When a Pca2_1 Hf<sub>0.5</sub>Zr<sub>0.5</sub>O<sub>2</sub> (001) slab in vacuum (6 cation layers) (polar axis c, Hf and Zr in alternate planes, with 1 × (3 O replaced by 2 N) on each face per 26 Å² cell, faces named by its polarization as cut) is calculated with r2SCAN+rVV10 (remark: not checked against measurements; the film left that phase as it relaxed, and what it became depends on the search), the cation interlayer distance d_3,4, counted from the positive polar face is 2.625 Å.